Computed values

Compound, Symmetry, Case, Method, Remark, Result, experiment
Nb2O5, #25, (001) plane strained biaxially by +4.5%, HSE06@PBE, -, calculated min. direct gap 3.524 eV, "unstrained Nb2O5 (orthorhombic, Pbam): band gap = 3.5 eV"
Sr2ZrHfO6, Fm-3m, -, DFT-PBEsol, -, formation enthalpy -3.40 eV per atom, -
Ti2SiO6, #5, -, DFT-PBEsol, -, shortest center-to-vertex distance in the Ti coordination polyhedron 1.803 Å; largest Ti–ligand distance in the first coordination shell 1.814 Å, -
CdAs, #61, -, PET-OMAD-S (machine-learned potential), -, cell volume per atom 23.3 Å³ per atom, -
Cr3Ta3N4, #99, -, vdW-DF, doubtful: it includes the strain energy of another functional's geometry, formation enthalpy -0.79 eV per atom, -
AlGaIn2N4, #6, +2% axial strain along [001] at fixed cross-section, DFT-PBE, -, calculated bandgap energy 0.64 eV, -
Nb2CaO6, #225, -, DFT-PBE, -, conduction-band effective mass 0.38 m_e, -
NaTi2CAs, P4mm, -, DFT-PBEsol, -, cell volume per atom 19.0 Å³ per atom, -